DFT results

Formula & Symmetry & System & Method & Remark & Result \\
\hline
Pd$_{3}$Cu$_{5}$ & Cmmm, orthorhombic & neutral Pd vacancy defect (next to 10 Cu and 2 Pd), calculated in a cell of 32 atoms & r2SCAN+D3(BJ) & - & DOS near E$_{F}$ (about ±0.4 eV) 0.414 states/eV per atom \\
Rb4KF5 & I4/mmm & (100) surface, 3.9 Å film & HSE06 & - & ionization potential (IP) 6.99 eV \\
Fe$_{5}$Co$_{6}$Al & Immm, orthorhombic & - & r2SCAN & - & magnetization M 2.07 Bohr magnetons per atom \\
HfFeP & Pnma, orthorhombic & (100) slab, d$_{slab}$ = 6.2 Å & PBEsol & - & surface formation energy 2.68 J/m2 \\
PtPd$_{3}$ & P$\bar{6}$m2, hexagonal & (11$\bar{2}$0) slab, d$_{slab}$ = 6.8 Å & optB88-vdW & doubtful: it includes the strain energy of another functional's geometry & surface formation energy 1.97 J/m2 \\
ordered In$_{0.75}$Al$_{0.25}$As & Pm, monoclinic & Cd-on-Al substitution (site 1 of 2), 1 of 4 replaced & HISS & - & maximum local spin moment 0.092 μB \\
TiW7 & P-4m2 & Re substituting for W (site 2 of 3), 1 in 28 & r2SCAN+SOC & - & DOS near E$_{F}$ (about ±0.4 eV) 0.571 states/eV per atom \\
MnCo$_{5}$Ga$_{4}$ & P4/mmm, tetragonal & - & PBEsol & without LO-TO splitting & top zone-centre optical mode 295 cm^-1 \\
InAl$_{5}$As$_{6}$ & C2, monoclinic & (100) slab, d$_{slab}$ = 18.3 Å & HSE06 & doubtful: it includes the strain energy of another functional's geometry & surface formation energy 0.80 J/m2 \\
AgInZrTe$_{3}$ & P$\bar{1}$, triclinic & P-on-Te substitution (3-fold site), 1 of 18 replaced & PET-OMat-S (machine-learned potential) & - & energy of substitution 0.60 eV \\
CsMnAs & P4/nmm & Al substituting for Mn, 1 in 8 & PBEsol & - & avg. dopant–NN distance (4 neighbors) 2.518 angstrom \\
Na3TaS4 & I-42m & V substituting for Ta, 1 in 5 & HSE06 & - & lattice parameter a 6.179 angstrom; lattice parameter c 11.79 angstrom; avg. dopant–NN distance (4 neighbors) 2.140 angstrom; per-atom volume change ΔV/V$_{0}$ -1.095 % \\
BaNbP$_{2}$O$_{8}$ & C2/m, monoclinic & - & vdW-DF-cx & doubtful: the average over energy may be far from the value at the Fermi level itself, and can even change the other way & DOS near E$_{F}$ (about ±0.4 eV) 0.524 states/eV per atom \\
Pb3Sn2S4Se & I4mm & Bi substituting for Sn (next to 2 S and 4 Se), 1 in 10 & HSE06 & - & computed ε(lowest unoccupied) − ε(highest occupied) 0.000 eV \\
Sr2IrPt3Al4 & P-4m2 & - & MS0 & - & DOS near E$_{F}$ (about ±0.4 eV) 0.445 states/eV per atom \\
TaAu$_{5}$ & C2/m, monoclinic & - & r2SCAN+D3(BJ)-ATM & - & DOS near E$_{F}$ (about ±0.2 eV) 0.426 states/eV per atom \\
Pb$_{3}$Sn$_{2}$Se$_{2}$Te$_{3}$ & C2/m, monoclinic & - & PBEsol & - & average volume per atom 30.4 Å³ per atom \\
MoCoNi$_{2}$Si$_{5}$ & Imm2, orthorhombic & (100) slab, d$_{slab}$ = 5.7 Å & SevenNet-0 (machine-learned potential) & - & surface formation energy 1.39 J/m2 \\
Ti$_{6}$Al$_{7}$ & R$\bar{3}$m, rhombohedral & Ga-on-Al substitution (6-fold site), 1 of 28 replaced & HSE06 & doubtful: it includes the strain energy of another functional's geometry & energy of substitution -0.03 eV \\
Ba$_{3}$Be$_{3}$As$_{2}$PH$_{3}$ & R3, rhombohedral & - & r2SCAN & - & formation energy -0.82 eV atom⁻¹ \\
HfFeRhAl & F$\bar{4}$3m, cubic & (110) slab, d$_{slab}$ = 10.8 Å & HSE06 & - & computed energy band gap 0.00 eV \\
RbKAgP & Amm2, orthorhombic & Sr-on-Rb substitution, 1 of 8 replaced & r2SCAN & - & lattice parameter a 5.985 angstrom; unit-cell edge length b 10.05 angstrom; lattice parameter c 7.811 angstrom; avg. dopant–NN distance (15 neighbors) 3.719 angstrom; per-atom volume change ΔV/V$_{0}$ -1.528 % \\
Zn$_{6}$S$_{5}$Se & C222, orthorhombic & neutral interstitial O, calculated in a cell of 24 atoms & LDA & - & computed largest gap near E$_{F}$ 1.420 eV; computed ε(lowest unoccupied) − ε(highest occupied) 1.420 eV \\
Sc$_{2}$TiMnSi$_{2}$ & P$\bar{4}$m2, tetragonal & (001) slab, d$_{slab}$ = 14.1 Å & r2SCAN & doubtful & surface formation energy 1.11 J/m2 \\
K$_{3}$GeSe$_{3}$ & C2/m, monoclinic & neutral interstitial F, calculated in a cell of 28 atoms & r2SCAN & - & largest displacement of a host atom 1.009 angstrom \\
zircon-type lutetium orthovanadate & - & Cd-on-vanadium substitution, 1 of 6 replaced & HSE06 & - & energy of substitution 13.34 eV \\
Y$_{4}$SiPTeSe & P2/m, monoclinic & - & PBEsol & - & average volume per atom 24.4 Å³ per atom \\
Cu2CdGeSSe3 & Cm & (010) surface, 4.0 Å film & r2SCAN+D3(BJ) & - & conduction band minimum below the vacuum level 3.99 eV \\
HfPdSi & P$\bar{6}$2m, hexagonal & (10$\bar{1}$0) slab, d$_{slab}$ = 13.2 Å & rev-vdW-DF2 & - & computed energy band gap 0.00 eV \\
NbPtSi & Pnma, orthorhombic & (001) slab, d$_{slab}$ = 3.7 Å & PET-OMat-S (machine-learned potential) & - & surface formation energy 2.02 J/m2 \\
scandium oxybromide (ScOBr) & - & neutral O vacancy defect in a sheet, calculated in a cell of 24 atoms & BLYP & - & computed largest gap near E$_{F}$ 1.950 eV; computed ε(lowest unoccupied) − ε(highest occupied) 1.158 eV \\
Fe3Pt4Ni2 & C2/m & - & SevenNet-0 (machine-learned potential) & - & modulus of rigidity (Hill average) 42.04 GPa; polycrystalline Young's modulus (Hill) 117.7 GPa; polycrystalline Poisson's ratio ν (Hill average) 0.400; longitudinal acoustic velocity (polycrystalline average) 4.142 km/s; speed of sound (shear waves, polycrystal) 1.688 km/s; Debye characteristic temperature from elastic data 240.0 K \\